Computed values

| formula | case | theory | remark | result |
|---|---|---|---|---|
| gas-phase reaction GaH2(OiPr) → GaH + iPrOH | - | ωB97M-V//PBE0-D3(BJ) | not checked against measurements | Δ‡H at 298 K (one step) 235.2 kJ mol⁻¹; Gibbs activation energy of the one-step reaction at 298 K and 1 bar 232 kJ mol⁻¹; Gibbs activation energy of the one-step reaction at 500 K and 1 bar 231 kJ mol⁻¹; Gibbs activation energy of the one-step reaction at 700 K and 1 bar 230 kJ mol⁻¹ |
| gas-phase reaction AlMeCl2 + HF → AlFCl2 + CH4 | - | ωB97M(2)//PBE0-D3(BJ) | not checked against measurements; the reactants first form a complex; the barrier from the reactants' complex may be much higher | one-step enthalpic barrier at 298 K, measured from the isolated reactants -12.7 kJ mol⁻¹ |
| gas-phase reaction Ti(OMe)4 → TiH(OMe)3 + HCHO | - | PBE0-D3(BJ) | not checked against measurements; the saddle lies below the separated products | Δ‡H at 298 K (one step) 231.3 kJ mol⁻¹; single-step entropy of activation, ΔS‡, at 298 K and 1 bar -15 J/(mol K) |
| gas-phase reaction Rh(EtCp)(C2H4)2 + H2 → RhH(C2H4)2 + EtCpH | - | CCSD(T)//PBE0-D3(BJ) | not checked against measurements; the saddle lies below the separated products; oxidative addition wasn't searched | one-step enthalpic barrier at 298 K, measured from the isolated reactants 180.2 kJ mol⁻¹ |
| gas-phase reaction HfI4 + NH3 → HfI3(NH2) + HI | - | CCSD(T)//PBE0-D3(BJ) | not checked against measurements; the barrier from the reactants' complex may be much higher | one-step enthalpic barrier at 298 K, measured from the isolated reactants 74.7 kJ mol⁻¹ |
| oxygen atom transfer between MoOCl₄ and CO to give MoCl₄ and CO₂ in the gas phase | - | r2SCAN-D4//ωB97X-D3(BJ) | the same calculation in ωB97M-V missed its lab check on activation energies; a far lower saddle may exist | singlet TS enthalpy relative to isolated reactants (T = 298 K) 121.5 kJ mol⁻¹ |
| gas-phase reaction AlH2(iPr-amd) → AlH(CH3CH(CH3)NC(CH2)NCH(CH3)CH3) + H2 | iPr-amd: N,N'-diisopropylacetamidinate | r2SCAN-D4//PBE0-D3(BJ) | the same calculation in ωB97M-V missed its lab check on main-group barriers | one-step enthalpy of activation, 298 K 194.7 kJ mol⁻¹ |
| gas-phase reaction Ga(OtBu)3 + H2S → Ga(OtBu)2(SH) + tBuOH | - | PBE0-D3(BJ) | not checked against measurements; the reactants first form a complex; the barrier from the reactants' complex may be much higher | one-step enthalpic barrier at 298 K, measured from the isolated reactants -32.7 kJ mol⁻¹; entropy of activation at 298 K and 1 bar (elementary step, from separated reactants) -154 J/(mol K) |
| gas-phase reaction Si(nPr)F3 → SiHF3 + propene | - | r2SCAN-D4//PBE0-D3(BJ) | not checked against measurements | Δ‡H at 298 K (one step) 309.2 kJ mol⁻¹ |
| gas-phase reaction Hf(MeCp)2(CH3)2 + Si(NH2)4 → Hf(NHSi(NH2)3)(MeCp)2(CH3) + CH4 | second reactant: a molecular model of an amino group; surface modeled: silicon nitride | PW6B95-D3(BJ)//ωB97X-D3(BJ) | not checked against measurements | singlet TS enthalpy relative to isolated reactants (T = 298 K) 52.9 kJ mol⁻¹ |
| gas-phase reaction cyclo[CH2CH2CH2CH2CH2CH2CHCH] → cyclo[CH2CH2CH2CH2CHCHCHCH] + H2 | - | optB88-vdW//PBE0-D3(BJ) | the same calculation in ωB97M-V missed its lab check on main-group barriers | one-step enthalpy of activation, 298 K 225.2 kJ mol⁻¹ |
| gas-phase reaction HCl + Si(NH2)(OSiH3)3 → NH3 + SiCl(OSiH3)3 | second reactant: a molecular model of an amino group on oxide; surface modeled: silicon oxynitride | ωB97M-V//ωB97X-D3(BJ) | not checked against measurements | singlet TS enthalpy relative to isolated reactants (T = 298 K) 1.5 kJ mol⁻¹ |
| gas-phase reaction SbH2(SMe) → SbH + MeSH | - | PBE0-D3(BJ) | not checked against measurements; the products need a change of spin | Δ‡H at 298 K (one step) 146.9 kJ mol⁻¹; single-step entropy of activation, ΔS‡, at 298 K and 1 bar 5 J/(mol K) |
| the gas-phase reaction SbH2(NEtMe) → SbH + HNEtMe | - | ωB97M(2)//PBE0-D3(BJ) | not checked against measurements; the products need a change of spin | Δ‡H at 298 K (one step) 165.0 kJ mol⁻¹ |
| conversion of Ir(acac)(CO) to IrH(acac)(OH)(CO) by vapor-phase oxidative addition of H₂O | acac: acetylacetonate | PW6B95-D3(BJ)//ωB97X-D3(BJ) | the same calculation in ωB97M-V missed its lab check on activation energies | singlet TS enthalpy relative to isolated reactants (T = 298 K) -44.3 kJ mol⁻¹ |
| the gas-phase reaction BeEt2 → BeHEt + C2H4 | - | CCSD(T)//PBE0-D3(BJ) | not checked against measurements | Δ‡H at 298 K (one step) 136.5 kJ mol⁻¹ |